crystal; symmetry; system; theory; remark; result
AlCuZr; Imma; -; DFT-LDA; doubtful: it includes the strain energy of another functional's geometry; formation enthalpy -0.40 eV atom⁻¹
TiHfO₄; P4/nmm; -; HSE06 hybrid DFT; -; calculated lowest direct band-gap energy E_dir 2.830 eV
NiNb₂As; P2₁/m; -; PET-OMat-S (machine-learned potential); -; "VRH shear modulus G 65.80 GPa; Young's modulus E in the Hill approximation 176.2 GPa; Poisson's ratio νH in the Hill approximation 0.339; longitudinal sound velocity vl (polycrystalline) 5.649 km s⁻¹; polycrystalline transverse sound velocity 2.788 km s⁻¹; θD^el 372.4 K"
Cu₂Zr₂GeSiSb₂; P4̄m2; -; PET-OMat-S (machine-learned potential); without LO-TO splitting; top zone-centre optical mode 278 cm^-1
HfZrTaTe6; R3; -; r²SCAN+D3(BJ); -; formation enthalpy -0.79 eV atom⁻¹
ZnCd₄Se₅; I4̄; (001) biaxial strain, ε = -3.6%; DFT (PBEsol); -; electron effective mass m* 0.06 m_e
PbBa₃O₄; Cmmm; -; revM11; -; calculated lowest direct band-gap energy E_dir 8.091 eV
Pb₄SnSe₅; R3̄m; -; GFN1-xTB (tight binding); -; atomic volume 25.2 Å³ per atom
SnIn₂STe₂; P3m1; -; PET-MAD-S 1.6 (machine-learned potential); without LO-TO splitting; top zone-centre optical mode 148 cm^-1
FeCs₂H₄; I4/mmm; -; PBEsol+SOC; -; magnetic moment 0.29 Bohr magnetons per atom
ScAsO₃; R3m; -; r2SCAN meta-GGA; -; "C13 56.86 GPa; C33 96.32 GPa; C44 23.68 GPa; Poisson's ratio νH in the Hill approximation 0.344; longitudinal sound velocity vl (polycrystalline) 5.970 km s⁻¹; polycrystalline transverse sound velocity 2.912 km s⁻¹"
Zr₂HfInN₄; P2/m; -; SevenNet-l3i5 (machine-learned potential); -; atomic volume 12.5 Å³ per atom